DFT results

RPBE gives H at the asymmetric 52.2° grain boundary (3 -4 0)/(2 -11 10) (Σ75) in fcc Cu (lowest-lying configuration found, 2.09 solute atoms nm⁻²) (remark: not checked against measurements; the solute changed the boundary's structure; may depend on the cell's size) a segregation energy per solute, mean, from its most favourable site in bulk Cu (negative if bound) of -0.30 eV.